| crystal | symmetry | theory | result | expt. |
|---|---|---|---|---|
| CdHgS3Zn | P3m1, trigonal | PET-MAD-S 1.6 (machine-learned potential) | VRH shear modulus G 18.19 GPa; E_VRH 49.60 GPa; C11 85.43 GPa; C12 46.78 GPa; C13 43.63 GPa; C33 109.1 GPa | - |
| KI | Fm-3m | r²SCAN | VRH shear modulus G 6.62 GPa; E_VRH 16.88 GPa; C11 30.56 GPa; C12 3.40 GPa; C44 3.91 GPa | shear modulus = 5.8 GPa (polycrystal, 298 K), Young's modulus = 14 GPa, C11 = 27.5 GPa (single crystal, 300 K), C12 = 4.3 GPa (adiabatic), C44 = 3.7 GPa (295 K) |
| Li2TaAsO6 | P4/m | GGA-PBE | VRH shear modulus G 114.1 GPa; E_VRH 277.5 GPa; C11 277.5 GPa; C12 121.3 GPa; C13 61.78 GPa; C33 431.8 GPa | - |
| In7N8Sc | C2/m, monoclinic | PET-OMat-S (machine-learned potential) | VRH shear modulus G 90.54 GPa; E_VRH 226.9 GPa; Poisson's ratio from the Hill-averaged bulk and shear moduli 0.253; polycrystalline longitudinal elastic wave velocity vl 5.949 km s⁻¹; speed of sound (shear waves, polycrystal) 3.420 km s⁻¹; Debye temperature derived from elastic moduli 482.4 K | - |